Simulation summary

wurtz-kesterite CoLi2S4Sn, neutral Sn-on-Li antisite defect (site 1 of 2), supercell of 32 atoms
functional: DFT (LDA)
computed gap between filled and empty levels: 0.000 eV

TiRh5 (Cmmm), Mn substituting for Ti, 1 in 6
functional: DFT-PBEsol
substitution energy: 2.16 eV

F6GaTl (No. 148), Ge atom occupying a Tl lattice site, 1/4 substitution
functional: DFT (r2SCAN)
lattice constant a: 5.096 Å
lattice constant c: 14.11 Å
mean distance from the doped site to its 6 nearest neighbours: 1.820 Å
change in volume per atom: -0.766 %

stannite CdCu2SiTe4(100) surface (No. 121), 15.2 Å thick
functional: rVV10
ionization potential: 5.27 eV

H6OsSr2(110) surface (No. 225), 10.7 Å thick
functional: TASK
computed band gap: 3.14 eV

In4S3Se3 (No. 6), nanosheet, 1-layer
functional: r2SCAN+D3(BJ)
computed smallest direct gap: 0.936 eV

Sr2AsI, (11-20) film, about 9 Å thick (on the ordered crystal's own axes), with Sb for the outermost As
functional: HSEsol
computed smallest direct gap: 1.595 eV

Se6Sn2Te (No. 12), nanosheet, 1-layer
functional: r2SCAN+D3(BJ)
energy of formation: -0.21 eV per atom

Au3Ag8 (C2/m), (100) surface, 13.1 Å film
functional: DFT (r2SCAN)
work function: 4.30 eV

Mg2O4Si (No. 227), Ta atom occupying a Mg lattice site, 1/8 substitution
functional: hybrid DFT (HSE06)
remark: doubtful: two programs disagree under PBEsol
largest spin moment on one atom: 0.701 μB

Pb6STe5 (No. 164)
functional: DFT (r2SCAN)
hole mass (harmonic mean over directions): 0.141 m_e

Ga4Pt3Y2Zn (No. 115), neutral Zn-on-Y antisite defect, pure-element reservoirs, 30-atom supercell
functional: DFT-PBEsol
defect formation energy: 3.40 eV

Ge4Hf2Ti3(010) surface (No. 14), 10.3 Å thick
functional: DFT-PBEsol
surface energy: 2.31 J/m²

CoIr(10-10) surface (No. 164), 4.6 Å thick
functional: DFT-PBEsol
computed band gap: 0.00 eV

FNaNiO4S (No. 15), Li atom occupying a Na lattice site, 1/4 substitution
functional: r2SCAN+rVV10
remark: not the ground state
net spin moment of the cell: 8 μB
largest spin moment on one atom: 1.731 μB

MgSeTe2Zn2 (No. 156), neutral Zn-on-Te antisite defect (next to 3 Mg and 1 Zn), pure-element reservoirs, 24-atom supercell
functional: DFT-PBEsol
defect formation energy: 3.44 eV